First-principles data

Q: What does r2SCAN+rVV10 give for V/N co-doped Hf0.5Zr0.5O2 (antipolar o-phase, Pbca, 12.5% V on cation sites, 6.25% N on anion sites) (stress-free, one quasi-random Hf14Zr14V4O60N4 cell) (remark: not checked against measurements)?
A: The ΔE vs. Pca2_1 is 18.0 meV per formula unit.

Q: What does HSE06 on r2SCAN+rVV10 geometries give for monoclinic (P21/c) ZrO2 where Y occupies 6.25% of the cation sites and F occupies 3.12% of the anion sites (stress-free, one quasi-random Zr30Y2O62F2 cell) (remark: not checked against measurements)?
A: The ΔE vs. Pca2_1 is -55.9 meV per formula unit.

Q: What does r2SCAN give for aluminum-doped o-HfO2 (Pbcn), dopant content 12.5% of cation sites, compensating oxygen-vacancy content 3.12% of oxygen sites (stress-free, one quasi-random Hf28Al4O62 cell) (remark: not checked against measurements; a more distorted form of the stress-free polar phase is lower)?
A: The ΔE vs. Pca2_1 is -15.2 meV per formula unit.

Q: What does LDA give for antipolar orthorhombic (Pbca) ZrO2 with Ta on 3.12% of the cation sites and N on 1.56% of the anion sites (stress-free, one quasi-random Zr31TaO63N cell) (remark: not checked against measurements)?
A: The ΔE vs. Pca2_1 is -12.0 meV per formula unit.

Q: What does PBEsol give for monoclinic (P21/c) ZrO2 with Ce on 12.5% of the cation sites, the dopants successively filling adjacent cation planes perpendicular to the polar phase's b axis (stress-free, Zr28Ce4O64 cell) (remark: not checked against measurements)?
A: The ΔE vs. Pca2_1 is -24.6 meV per formula unit.

Task: estimate the PBEsol result for monoclinic P21/c HfO2 co-doped with La (6.25%) and Ta (6.25%) on the cation sublattice (stress-free, one quasi-random Hf28La2Ta2O64 cell) (remark: not checked against measurements).
Answer: ΔE vs. Pca2_1 -40.7 meV per formula unit

Task: estimate the LDA result for tetragonal P42/nmc Hf0.5Zr0.5O2 with B substituting 12.5% of the cation sites and charge-compensating vacancies on 3.12% of the O sites (stress-free, one quasi-random Hf14Zr14B4O62 cell) (remark: the same calculation in r2SCAN+rVV10 missed its lab check; the tetragonal cell is distorted, and is tetragonal only on average).
Answer: ΔE vs. Pca2_1 51.4 meV per formula unit

Task: estimate the r2SCAN+rVV10 result for Ge-doped t-Hf0.5Zr0.5O2 (P42/nmc, 6.25% Ge on cation sites) (stress-free, one quasi-random Hf15Zr15Ge2O64 cell) (remark: this method missed its lab check).
Answer: ΔE vs. Pca2_1 2.6 meV per formula unit